First-principles data

compound & space group & case & functional & result \\
\hline
Al1 As4 B4 Sb1 & Cm & +3% shear strain between [010] and [001] & CHGNet 0.3.0 (machine-learned potential) & E$_{strained}$ − E$_{unstrained}$ 1.857 meV/atom; σ$_{shear}$ 1.120 GPa \\
Ni1 Pd1 Si2 & Pmc2$_1$ & -2.4% uniaxial strain along [100], other dimensions held & PET-MAD-S 1.6 (machine-learned potential) & E$_{strained}$ − E$_{unstrained}$ 4.433 meV/atom; σ$_{uniaxial}$ (tensile > 0) -4.492 GPa \\